Simulation summary

transition-state theory with Eckart tunneling on PW6B95-D3(BJ)//ωB97X-D3(BJ) run on gas-phase formation of Ga(CH3S)F2 and HF from GaF3 and CH3SH by protonolysis (remark: the same calculation in ωB97M-V missed its lab check on rates; overstated, as the saddle lies below the reactants) finished: log₁₀ of the rate coefficient in cm³ molecule⁻¹ s⁻¹ at 100 °C in the high-pressure limit = -9.5, log₁₀ of the rate coefficient in cm³ molecule⁻¹ s⁻¹ at 200 °C in the high-pressure limit = -9.8, log₁₀ of the rate coefficient in cm³ molecule⁻¹ s⁻¹ at 300 °C in the high-pressure limit = -10.3, log₁₀ of the rate coefficient in cm³ molecule⁻¹ s⁻¹ at 400 °C in the high-pressure limit = -10.7
transition-state theory with Eckart tunneling on PW6B95-D3(BJ)//ωB97X-D3(BJ) run on protolytic ligand exchange Sc(N(CH3)2)3 + N2H4 → Sc(N(CH3)2)2(NH2NH) + HN(CH3)2 in the gas phase (remark: the same calculation in ωB97M-V missed its lab check on rates; in ωB97M-V at 300 °C it's limited by collisions, so only an upper bound; overstated, as the saddle lies below the reactants) finished: log₁₀ of the rate coefficient in cm³ molecule⁻¹ s⁻¹ at 100 °C in the high-pressure limit = -9.4, log₁₀ of the rate coefficient in cm³ molecule⁻¹ s⁻¹ at 200 °C in the high-pressure limit = -9.3, log₁₀ of the rate coefficient in cm³ molecule⁻¹ s⁻¹ at 300 °C in the high-pressure limit = -9.4, log₁₀ of the rate coefficient in cm³ molecule⁻¹ s⁻¹ at 400 °C in the high-pressure limit = -9.6
transition-state theory with Eckart tunneling on r2SCAN-D4//ωB97X-D3(BJ) run on gas-phase formation of SiBrCl3 and H2 from SiHCl3 and HBr by protonolysis (remark: the same calculation in ωB97M-V missed its lab check on rates) finished: log₁₀ of the rate coefficient in cm³ molecule⁻¹ s⁻¹ at 100 °C in the high-pressure limit = -34.8, log₁₀ of the rate coefficient in cm³ molecule⁻¹ s⁻¹ at 200 °C in the high-pressure limit = -30.2, log₁₀ of the rate coefficient in cm³ molecule⁻¹ s⁻¹ at 300 °C in the high-pressure limit = -27.2, log₁₀ of the rate coefficient in cm³ molecule⁻¹ s⁻¹ at 400 °C in the high-pressure limit = -25.0
transition-state theory with Eckart tunneling on PBE0-D3(BJ)//ωB97X-D3(BJ) run on gas-phase formation of CH3N(CH3)SiH2PH2 and H2 from SiH3N(CH3)2 and PH3 by protonolysis (remark: the same calculation in ωB97M-V missed its lab check on rates) finished: log₁₀ of the rate coefficient in cm³ molecule⁻¹ s⁻¹ at 100 °C in the high-pressure limit = -40.4, log₁₀ of the rate coefficient in cm³ molecule⁻¹ s⁻¹ at 200 °C in the high-pressure limit = -34.9, log₁₀ of the rate coefficient in cm³ molecule⁻¹ s⁻¹ at 300 °C in the high-pressure limit = -31.4, log₁₀ of the rate coefficient in cm³ molecule⁻¹ s⁻¹ at 400 °C in the high-pressure limit = -28.8